Calculated properties

formula; symmetry; functional; remark; result
InGaAl2N4; Pm; PET-OMAD-S (machine-learned potential); -; "shear modulus (Hill average) 91.06 GPa; Young's modulus (Hill average) 232.5 GPa; energy of mixing from GaAlN2 and InAlN2 in the Pmn21 structure 19.57 meV/atom; Poisson's ratio (Hill average) 0.277; Vickers hardness (empirical estimate) 13.75 GPa; longitudinal speed of sound in a polycrystal 7.562 km/s"
LiNa3Cl4; Pm-3m, No. 221; PET-OMat-S (machine-learned potential); -; "shear modulus (Hill average) 15.07 GPa; Young's modulus (Hill average) 37.16 GPa; Poisson's ratio (Hill average) 0.233; longitudinal speed of sound in a polycrystal 4.574 km/s; transverse speed of sound in a polycrystal 2.698 km/s; elastic Debye temperature 318.5 K"
TiMoAl4; C2/m; EAM (force field); doubtful: it relaxed to a cell whose proportions differ from the given one's by over 8%; "shear modulus (Hill average) 19.48 GPa; Young's modulus (Hill average) 52.41 GPa"
Al2In3NAs4; R3m, No. 160; PET-OMAD-S (machine-learned potential); -; "shear modulus (Hill average) 29.31 GPa; Young's modulus (Hill average) 76.66 GPa; Poisson's ratio (Hill average) 0.308; Vickers hardness (empirical estimate) 4.426 GPa; longitudinal speed of sound in a polycrystal 4.565 km/s; transverse speed of sound in a polycrystal 2.406 km/s"
Al2In2Se3S3; C2, No. 5; PET-MAD-S 1.6 (machine-learned potential); -; "shear modulus (Hill average) 30.35 GPa; Young's modulus (Hill average) 80.88 GPa; highest zone-centre vibration of the computed cell 348.5 cm⁻¹; energy of mixing from InAlS3 and InAlSe3 in the R32 structure 6.255 meV/atom; Poisson's ratio (Hill average) 0.332; longitudinal speed of sound in a polycrystal 5.023 km/s"
TiZrSrBaO6; F-43m, No. 216; rigid-ion Morse (force field); -; "shear modulus (Hill average) 90.65 GPa; Young's modulus (Hill average) 231.1 GPa; highest zone-centre vibration of the computed cell 890.0 cm⁻¹; Poisson's ratio (Hill average) 0.275; longitudinal speed of sound in a polycrystal 7.166 km/s; transverse speed of sound in a polycrystal 3.993 km/s"
SrRbCl3; Cmcm, No. 63; PBE; -; "shear modulus (Hill average) 7.40 GPa; Young's modulus (Hill average) 19.52 GPa; highest zone-centre vibration of the computed cell 214.2 cm⁻¹; Poisson's ratio (Hill average) 0.320; longitudinal speed of sound in a polycrystal 3.170 km/s; transverse speed of sound in a polycrystal 1.632 km/s"
La2KRbTe4; C2/m, No. 12; PET-OMat-S (machine-learned potential); -; "shear modulus (Hill average) 13.59 GPa; Young's modulus (Hill average) 34.30 GPa; Poisson's ratio (Hill average) 0.262; longitudinal speed of sound in a polycrystal 3.010 km/s; transverse speed of sound in a polycrystal 1.711 km/s; elastic Debye temperature 164.5 K"
Hg2Cd3Te5; R3m, No. 160; PBE; -; "shear modulus (Hill average) 12.69 GPa; Young's modulus (Hill average) 33.94 GPa; elastic constant C11 55.27 GPa; elastic constant C12 26.43 GPa; elastic constant C13 22.65 GPa"
Ga4As3N; P-43m, No. 215; PBEsol; -; "shear modulus (Hill average) 43.82 GPa; Young's modulus (Hill average) 112.0 GPa; energy of mixing from GaAs and GaN in the F-43m structure 200.6 meV/atom"
CdZn3S2Te2; Cmm2; Stillinger-Weber (force field); -; "shear modulus (Hill average) 30.78 GPa; Young's modulus (Hill average) 81.12 GPa"
TiAg2BaS4; I222, No. 23; PET-OMat-S (machine-learned potential); -; "shear modulus (Hill average) 14.26 GPa; Young's modulus (Hill average) 37.74 GPa; Poisson's ratio (Hill average) 0.323; longitudinal speed of sound in a polycrystal 3.501 km/s; transverse speed of sound in a polycrystal 1.791 km/s; elastic Debye temperature 205.1 K"
Zn2MgCdTe4; Pm, No. 6; PET-OMAD-S (machine-learned potential); -; "shear modulus (Hill average) 16.33 GPa; Young's modulus (Hill average) 43.32 GPa; highest zone-centre vibration of the computed cell 260.9 cm⁻¹; energy of mixing from CdZn3Te4 and CdMg3Te4 in the Pm structure 13.06 meV/atom; Poisson's ratio (Hill average) 0.327; longitudinal speed of sound in a polycrystal 3.478 km/s"
Ni3Co3FePt; C2/m, No. 12; PET-OMat-S (machine-learned potential); -; "shear modulus (Hill average) 92.65 GPa; Young's modulus (Hill average) 241.2 GPa; highest zone-centre vibration of the computed cell 277.4 cm⁻¹; energy of mixing from PtFeNi6 and PtFeCo6 in the Fm-3m structure -2.493 meV/atom"
Ba4Zr2SnPbO12; I4/mmm; SevenNet-0 (machine-learned potential); -; "shear modulus (Hill average) 77.30 GPa; Young's modulus (Hill average) 194.1 GPa; highest zone-centre vibration of the computed cell 740.9 cm⁻¹; energy of mixing from Ba2ZrPbO6 and Ba2ZrSnO6 in the P4/mmm structure 2.413 meV/atom"
K9Te3H2F; P-3m1, No. 164; PET-MAD-S 1.6 (machine-learned potential); -; "shear modulus (Hill average) 12.85 GPa; Young's modulus (Hill average) 31.45 GPa; highest zone-centre vibration of the computed cell 705.2 cm⁻¹; energy of mixing from K3TeF and K3TeH in the Pm-3m structure -2.047 meV/atom"